Simulation summary

Calculations on interstitial N in Ti4GeSi7 in I212121 with r2SCAN yield an E_bind (single N interstitial) of -0.38 eV, a volume occupied by a single inserted N atom of 8.0 Å³ and a change in total magnetization of the cell upon insertion of one N atom of 0.00 μB.

With r2SCAN, we obtain for a N_i center in Pd6B in C2/c, monoclinic an E_bind (single N interstitial) of -1.65 eV, a volume occupied by a single inserted N atom of 11.3 Å³ and a change in total magnetization of the cell upon insertion of one N atom of 0.00 μB.

With MS2, we obtain for a N_i center in CsCl-type ZnRh an E_bind (single N interstitial) of -2.15 eV, a volume occupied by a single inserted N atom of 9.5 Å³ and a change in total magnetization of the cell upon insertion of one N atom of 0.61 μB.

Calculations on interstitial N in TiTa2C2 in C2/c with PBEsol yield an E_bind (single N interstitial) of 3.19 eV, a volume occupied by a single inserted N atom of 0.1 Å³ and a change in total magnetization of the cell upon insertion of one N atom of 0.00 μB.

Calculations on a N_i center in Pt6PdSc in P4/mmm, tetragonal with r2SCAN yield an E_bind (single N interstitial) of -1.99 eV, a volume occupied by a single inserted N atom of 12.5 Å³ and a change in total magnetization of the cell upon insertion of one N atom of 0.00 μB.

Calculations on interstitial N in Ni5Pt7 in C2/m with r2SCAN yield an E_bind (single N interstitial) of -1.13 eV, a volume occupied by a single inserted N atom of 8.7 Å³ and a change in total magnetization of the cell upon insertion of one N atom of -3 μB.

Calculations on interstitial N in MgSi in P21/m with r2SCAN yield an E_bind (single N interstitial) of 1.32 eV, a volume occupied by a single inserted N atom of 7.0 Å³ and a change in total magnetization of the cell upon insertion of one N atom of 0.00 μB.

Calculations on a N_i center in AlNb3C in Cmcm, orthorhombic with r2SCAN yield an E_bind (single N interstitial) of 1.04 eV, a volume occupied by a single inserted N atom of 6.3 Å³ and a change in total magnetization of the cell upon insertion of one N atom of 0.00 μB.

Calculations on a N_i center in Pd9Si2 in Pnma, orthorhombic with r2SCAN yield an E_bind (single N interstitial) of -1.95 eV, a volume occupied by a single inserted N atom of 8.3 Å³ and a change in total magnetization of the cell upon insertion of one N atom of 0.00 μB.

Calculations on interstitial N in Zr5Al3N in P63/mcm with r2SCAN (remark: in a cell of 18 atoms) yield an E_bind (single N interstitial) of 2.12 eV and a volume occupied by a single inserted N atom of 1.0 Å³.

With r2SCAN, we obtain for a N_i center in Zr5O2N5 in C2/m, monoclinic an E_bind (single N interstitial) of -1.21 eV, a volume occupied by a single inserted N atom of 3.3 Å³ and a change in total magnetization of the cell upon insertion of one N atom of 0.00 μB.

With r2SCAN, we obtain for a N_i center in Cu8Ge3 in C2/m, monoclinic an E_bind (single N interstitial) of -1.91 eV, a volume occupied by a single inserted N atom of 10.6 Å³ and a change in total magnetization of the cell upon insertion of one N atom of 0.00 μB.

With r2SCAN, we obtain for a N_i center in beta-NaFeO2-type MgSiN2 an E_bind (single N interstitial) of -3.91 eV, a volume occupied by a single inserted N atom of 10.9 Å³ and a change in total magnetization of the cell upon insertion of one N atom of 1 μB.

Calculations on a N_i center in triclinic V2Sr2O7 with r2SCAN yield an E_bind (single N interstitial) of -3.01 eV, a volume occupied by a single inserted N atom of 9.6 Å³ and a change in total magnetization of the cell upon insertion of one N atom of 1 μB.

With r2SCAN, we obtain for a N_i center in alpha-NbO2 (remark: with the framework broken) an E_bind (single N interstitial) of -1.85 eV.

With r2SCAN, we obtain for a N_i center in Ga2Ta3N in P4132, cubic an E_bind (single N interstitial) of -0.91 eV, a volume occupied by a single inserted N atom of 10.4 Å³ and a change in total magnetization of the cell upon insertion of one N atom of 0.00 μB.

Calculations on a N_i center in AlFe14Ge in Cmmm, orthorhombic with r2SCAN yield an E_bind (single N interstitial) of 0.26 eV, a volume occupied by a single inserted N atom of 7.4 Å³ and a change in total magnetization of the cell upon insertion of one N atom of 0.31 μB.

Calculations on a N_i center in Co7Mn in Fm-3m, cubic with r2SCAN yield an E_bind (single N interstitial) of -0.53 eV, a volume occupied by a single inserted N atom of 6.2 Å³ and a change in total magnetization of the cell upon insertion of one N atom of -1.2 μB.

With r2SCAN, we obtain for a N_i center in Ag17Cu23 in P1, triclinic an E_bind (single N interstitial) of -1.24 eV, a volume occupied by a single inserted N atom of 8.1 Å³ and a change in total magnetization of the cell upon insertion of one N atom of 0.00 μB.

With r2SCAN, we obtain for a N_i center in Ga3CuTa2 in P63/mmc, hexagonal an E_bind (single N interstitial) of -1.87 eV, a volume occupied by a single inserted N atom of 11.3 Å³ and a change in total magnetization of the cell upon insertion of one N atom of 0.00 μB.

Calculations on interstitial N in Ni4B3 in C2/c with r2SCAN yield an E_bind (single N interstitial) of -2.23 eV, a volume occupied by a single inserted N atom of 9.0 Å³ and a change in total magnetization of the cell upon insertion of one N atom of 0.00 μB.

With r2SCAN, we obtain for a N_i center in Nb3SiC in Cmcm, orthorhombic an E_bind (single N interstitial) of -0.32 eV, a volume occupied by a single inserted N atom of 8.6 Å³ and a change in total magnetization of the cell upon insertion of one N atom of 0.00 μB.

Calculations on a N_i center in Sr3YB3O9 in R-3, rhombohedral with r2SCAN (remark: with the framework broken) yield an E_bind (single N interstitial) of -3.70 eV.

With r2SCAN, we obtain for a N_i center in Ga4Ti2Tb in I4/mmm, tetragonal (remark: 4f moments left out) an E_bind (single N interstitial) of 0.93 eV, a volume occupied by a single inserted N atom of 1.2 Å³ and a change in total magnetization of the cell upon insertion of one N atom of 0.00 μB.

With r2SCAN, we obtain for a N_i center in Ta3B2 in P4/mbm, tetragonal an E_bind (single N interstitial) of 0.06 eV, a volume occupied by a single inserted N atom of 7.4 Å³ and a change in total magnetization of the cell upon insertion of one N atom of 0.00 μB.

Calculations on a N_i center in Ni7Fe in Fm-3m, cubic with r2SCAN yield an E_bind (single N interstitial) of -1.06 eV, a volume occupied by a single inserted N atom of 7.6 Å³ and a change in total magnetization of the cell upon insertion of one N atom of -0.87 μB.

With r2SCAN+rVV10, we obtain for interstitial N in Ga2BiP in I-42d an E_bind (single N interstitial) of -1.53 eV, a volume occupied by a single inserted N atom of 13.7 Å³ and a change in total magnetization of the cell upon insertion of one N atom of 1 μB.

Calculations on a N_i center in NbTa2C2 in C2/c, monoclinic with r2SCAN yield an E_bind (single N interstitial) of 2.23 eV, a volume occupied by a single inserted N atom of 1.2 Å³ and a change in total magnetization of the cell upon insertion of one N atom of 0.00 μB.

Calculations on a N_i center in Fe6Ba2O11 in Pnnm, orthorhombic with r2SCAN+U (remark: with one O atom pushed out of its site) yield an E_bind (single N interstitial) of -3.06 eV and a volume occupied by a single inserted N atom of 7.0 Å³.

With r2SCAN, we obtain for a N_i center in Co10FeB3 in Fm-3m, cubic an E_bind (single N interstitial) of -0.90 eV, a volume occupied by a single inserted N atom of 5.0 Å³ and a change in total magnetization of the cell upon insertion of one N atom of -1.02 μB.

Calculations on a N_i center in Pt3Ni2 in P-1, triclinic with r2SCAN yield an E_bind (single N interstitial) of -1.31 eV, a volume occupied by a single inserted N atom of 7.9 Å³ and a change in total magnetization of the cell upon insertion of one N atom of -3.15 μB.

Calculations on a N_i center in Zn4CdTe4Se in Imm2, orthorhombic with r2SCAN+rVV10 yield an E_bind (single N interstitial) of -3.23 eV, a volume occupied by a single inserted N atom of 8.1 Å³ and a change in total magnetization of the cell upon insertion of one N atom of 1 μB.